When the thermal ALD process for WSi2 with W(C6H6)2 as the first precursor and SiH3N(CH3)2 as the second reactant on Si-terminated tetragonal WSi2(112) (doses: 10 Pa for 2 s then 100 Pa for 10 s, with 5 s purges) is calculated with a mean-field microkinetic model on RPBE//rev-vdW-DF2 (worse than guessing on published processes) (remark: this model missed its lab check; the model has no sink for the precursor's carbon, so any that stays limits growth; saturation is unsure, as dense layers rebuild the surface; no growth of WSi2; that may be false, as this functional puts deposition too far uphill), the net Si GPC at 100 °C is 0.00 atoms/nm², the net W GPC at 100 °C is 0.00 atoms/nm², the net Si GPC at 200 °C is 0.00 atoms/nm² and the net W GPC at 200 °C is 0.00 atoms/nm².

When thermal ALD of TiSi2 on Si-terminated C49-TiSi2(021) (axes a < c < b) from TiCl4, then Si2Cl6, then H2 (doses: 10 Pa for 2 s then 100 Pa for 10 s then 100 Pa for 10 s, with 5 s purges) is calculated with a mean-field microkinetic model on RPBE//rev-vdW-DF2 (worse than guessing on published processes) (remark: this model missed its lab check; no growth of TiSi2; that may be false, as this functional puts deposition too far uphill), the net Si GPC at 400 °C is 0.00 atoms/nm² and the net Ti GPC at 400 °C is 0.00 atoms/nm².

When thermal ALD of TaSi2 on Si-terminated TaSi2(10-12) from TaI5, then SiH2I2 (doses: 10 Pa for 2 s then 100 Pa for 10 s, with 5 s purges) is calculated with a mean-field microkinetic model on rev-vdW-DF2 (worse than guessing on published processes) (remark: this model missed its lab check; growth from the precursor alone may be false; whether it grows is reversed if a metal atom can join or leave the film with one halogen; saturation is unsure, as dense layers rebuild the surface; etching; that may be false, as this functional puts deposition too far uphill; the amount may depend on the film's assumed reach), the net Si GPC at 300 °C is -2.1 atoms/nm², the net Ta GPC at 300 °C is -1.1 atoms/nm², the net Si GPC at 400 °C is -10 atoms/nm² and the net Ta GPC at 400 °C is -5.0 atoms/nm².